* Sc7BiO4Se8 in I4mm, on the lattice of Sc7BiO4S8: PBEsol (remark: doubtful: the average over energy may be far from the value at the Fermi level itself, and can even change the other way) electronic density of states near the Fermi level (within about 0.4 eV) 0.231 states/eV per atom
* AgGaTe2 in Amm2, lattice fixed to that of AgAlTe2: r2SCAN-L electronic density of states near the Fermi level (within about 0.4 eV) 0.271 states/eV per atom
* Ga4In4As6BiSb in Pm: rSCAN electronic density of states near the Fermi level (within about 0.4 eV) 0.076 states/eV per atom
* ordered TiCo2Sn0.75Si0.25 in R-3m, lattice fixed to that of Mn4Co8Sn3Si: PBEsol electronic density of states near the Fermi level (within about 0.4 eV) 0.635 states/eV per atom, largest local magnetic moment (spin contribution) 0.956 μ_B
* Ti3Rh6MnFe2 in C2/m: PBEsol (remark: not the ground state) electronic density of states near the Fermi level (within about 0.4 eV) 1.041 states/eV per atom, spin polarization P close to the Fermi level -20.95 %, largest local magnetic moment (spin contribution) 3.022 μ_B
* SnCu3O4 in Pc: LDA electronic density of states near the Fermi level (within about 0.4 eV) 0.622 states/eV per atom, spin polarization P close to the Fermi level -10.17 %, largest local magnetic moment (spin contribution) 0.184 μ_B
* NiPdIn2 in Pmm2: HSE12s electronic density of states near the Fermi level (within about 0.4 eV) 0.276 states/eV per atom
* Rh4Cu6NiRu in P-1: r²SCAN electronic density of states near the Fermi level (within about 0.4 eV) 1.004 states/eV per atom